crystal & space group & functional & remark & result & expt. \\
\hline
Ca$_{2}$Ti$_{3}$O$_{8}$ & No. 12 & DFT (r2SCAN) & - & V/N 12.3 Å³/atom & - \\
aluminium tantalate (AlTaO$_{4}$) & No. 60 & hybrid DFT (HSE06) & - & calculated direct band gap 5.03 eV & - \\
GeSbSe & No. 12 & hybrid DFT (HSE06) & - & calculated bandgap 0.54 eV & - \\
Ba2La2Cu2Ti2O11 & P4/mmm & r2SCAN+U & - & V/N 12.9 Å³/atom & - \\
Li$_{2}$BaSiS$_{4}$ & No. 121 & hybrid DFT (HSE06) & - & calculated direct band gap 3.71 eV & - \\
Ag$_{2}$CdSiS$_{4}$(230) slab & No. 7 & r2SCAN+rVV10 & perhaps lowered by a distortion & surface energy γ 0.45 J/m2 & - \\
Fe$_{3}$Ir$_{2}$(001) slab & No. 12 & DFT (r2SCAN) & - & work function 4.26 eV & - \\
alpha-zirconium monosilicide & No. 62 & DFT (r2SCAN) & - & ΔH$_{f}$ -0.98 eV atom⁻¹ & formation enthalpy -35.3 kcal/mol, or -0.765 eV/atom (B27, 298 K) \\
Zr$_{3}$S$_{4}$ & No. 65 & DFT (r2SCAN) & - & shear modulus 52 GPa; Young's modulus 133 GPa & - \\
La$_{2}$GdO$_{3}$ & No. 71 & r2SCAN linear response & - & energy width of the spin-wave dispersion from a linear-response (LR) calculation 7 meV; Weiss constant θ from linear-response J$_{ij}$ -18 K; spin-wave velocity v$_{sw}$ from linear-response theory 2.5 km s⁻¹; T_N^MFA (linear response) 72 K & - \\
lead monoxide (PbO) & No. 129 & derived from AFQMC on cohesion (with the RPA's size correction) & - & cohesive energy gain due to electron correlation 2.34 eV atom⁻¹ & - \\
Sr$_{4}$Nb$_{5}$O$_{15}$ & No. 12 & DFT (r2SCAN) & - & ρ$_{calc}$ 5.45 g/cm³; ΔE vs. competing phases 1 meV per atom; E$_{coh}$ 6.54 eV atom⁻¹; DOS at E$_{F}$ 0.21 per eV per atom & - \\